Simulation summary

r2SCAN gives an O atom (bonded to 1 In, 1 Ga and 1 Zn; 2.89 Å from the defect) at interstitial H (charge -1; as H on metal; nearest metals Zn at 1.7 Å, In at 1.9 Å, Ga at 3.1 Å, Ga at 3.4 Å and Zn at 3.4 Å) in InGaZnO₄ (amorphous, low density, 5.53 g/cm³) (remark: not checked against measurements; a learned potential made the glass; usually not the lowest form at this charge; without the cell's charged background, about 0.2 eV higher per unit of positive charge; with the core hole its sign may differ) an initial-state ΔBE(O 1s) vs. the O mean in the defect-free film of -0.10 eV and an initial-state oxygen 1s core-electron binding energy minus that of the same atom without the defect of -0.38 eV. transition-state theory on rev-vdW-DF2//r2SCAN+rVV10 predicts that bis(cyclopentadienyl)cobalt adsorbed on a full inhibitor layer of (dimethylamino)trimethylsilane (bound by SiMe3(NMe2) + H* → SiC3H9* + C2H7N; 2.8 per nm²) on a-SiO₂ (4.1 OH/nm²) (1.45 nm² periodic slab model) (remark: not checked against measurements; one patch of a glass that a learned potential made; the slab has a lower form; with estimated vibrations) has an Arrhenius Ea for molecular desorption at 250 °C of 0.33 eV, a log10 of the molecular desorption rate constant in s⁻¹ at 150 °C of 12.2 and a log10 of the molecular desorption rate constant in s⁻¹ at 250 °C of 13.0. r2SCAN+rVV10 predicts that dicobalt hexacarbonyl tert-butylacetylene adsorbed on chlorinated monoclinic HfO2(-111), with 2.3 terminal Cl and 6.9 bridging Cl per nm² (intact molecule, surface coverage 0.76 nm^-2) has a surface distortion energy of 0.00 eV, an E_def(adsorbate) of 0.02 eV, an interaction energy between the distorted adsorbate and distorted surface of -0.79 eV and a nonlocal dispersion contribution to the adsorption energy of -0.64 eV. RPBE-D3//r2SCAN+rVV10 predicts that adsorbed CF₂ on Si(111):CH₃ with every surface Si site bearing one CH₃ (coverage 0.87 per nm², reacted: C2H3F2 (with CH3 from the surface, on Si)) (remark: not checked against measurements; other products may be lower) has an adsorption energy of the reacted state relative to the gas-phase molecule (negative if exothermic) of -1.70 eV. transition-state theory on rev-vdW-DF2//r2SCAN+rVV10 predicts that the reaction [CH3S]* + HfCl4 → Cl* + [CH3S]HfCl3 at a full inhibitor layer of methanethiol (bound by MeSH → CH3S* + ½ H2; 6.3 per nm²) on clean (0001) surface of ruthenium (1.57 nm² supercell, gas pressure 10 Pa) (remark: not checked against measurements; a higher saddle may lie on the way; from a constrained structure, not a true saddle; with estimated vibrations) has an Arrhenius parameter Ea for the rate constant from the adsorbed state at 250 °C of 0.66 eV, a log10 k_fwd (k_fwd in s⁻¹, adsorbed reactant) at 250 °C of 6.8 and a log10 of the reactive sticking coefficient at 250 °C of -10.5. r2SCAN gives Hf₀.₅Zr₀.₅O₂:Zn (Pca2₁, 3.12% cation-site substitution, 1.56% of O sites vacant for charge balance) (coherently strained (111) film, -2% biaxial, disorder represented by one Zr₁₆Hf₁₅ZnO₆₃ quasirandom cell, single ferroelectric domain, 1-axis long, 3-axis parallel to the fluorite-referenced polarization) (remark: not checked against measurements) an elastic modulus C11 of 397 GPa, an elastic modulus C22 of 400 GPa, an elastic modulus C33 of 394 GPa, an elastic modulus C23 of 136 GPa, an elastic modulus C13 of 127 GPa and an elastic modulus C12 of 160 GPa.